PBE gives ZnMgO2 (space group #156) a softest optical mode frequency at q = 0 (negative if unstable) of 79.89 cm-1, an ε_∞ (isotropic average) of 3.786 and an orientationally averaged refractive index in the long-wavelength limit of 1.946.

PBE predicts that GaAlN2 (space group P3m1) (-1.5% uniaxial strain along [0001]) has a softest optical mode frequency at q = 0 (negative if unstable) of 183.3 cm-1.

revPBE gives BAlAsSb (space group #156) a ΔH_f of 0.3 eV/atom.

WC gives Ni3Co3FeMn (space group #99) a theoretical energy gap of 0.0 eV.

PBE gives Ga4B3P7 (space group Cm) (-1.5% uniaxial strain along [001]) a strain energy E_s of 2.628 meV per atom and a uniaxial stress (+ tensile, − compressive) of -3.377 GPa.

MACE-MPA-0 (machine-learned potential) predicts that dichromium tritelluride (Cr2Te3) (space group #148) (-1% biaxial strain parallel to (11-20)) has a strain energy E_s of 1.244 meV per atom and a direction-averaged in-plane stress σ_ip (positive for tension) of -0.781 GPa.

PBE predicts that CdAu4V (space group #4) has a largest atomic spin magnetic moment of 2.270 μ_B.

PBEsol predicts that platinum digermanide (PtGe2) (space group #64) has a ΔH_f of -0.3 eV/atom.